Calculated properties

crystal, space group, case, functional, remark, result
LuAgSi, P-62m, r2SCAN structure, HSE06, -, "specific Sharvin conductance, (0001) plane 0.106 ×10¹⁵ S/m²; specific Sharvin conductance, (10-10) plane 0.0614 ×10¹⁵ S/m²; specific Sharvin conductance, (11-20) plane 0.0601 ×10¹⁵ S/m²; specific Sharvin conductance, (10-11) plane 0.0978 ×10¹⁵ S/m²"
MgCu2, Fd-3m, -, r²SCAN + spin-orbit coupling, not checked against measurements, "specific Sharvin conductance, (001) plane 0.913 ×10¹⁵ S/m²; specific Sharvin conductance, (110) plane 0.953 ×10¹⁵ S/m²; specific Sharvin conductance, (111) plane 0.896 ×10¹⁵ S/m²; mean ballistic G/A, averaged over all planes 0.930 ×10¹⁵ S/m²"
Be2 Zr1, P6/mmm, r2SCAN-relaxed structure, r2SCAN, the lattice has imaginary phonons at 295 K in one or more functionals, "specific Sharvin conductance, (0001) plane 0.940 ×10¹⁵ S/m²; specific Sharvin conductance, (10-10) plane 0.641 ×10¹⁵ S/m²; specific Sharvin conductance, (11-20) plane 0.659 ×10¹⁵ S/m²; specific Sharvin conductance, (10-11) plane 0.835 ×10¹⁵ S/m²"
W, Im-3m, r2SCAN structure, PBEsol, -, "specific Sharvin conductance, (001) plane 0.963 ×10¹⁵ S/m²; specific Sharvin conductance, (110) plane 0.884 ×10¹⁵ S/m²; specific Sharvin conductance, (111) plane 0.928 ×10¹⁵ S/m²"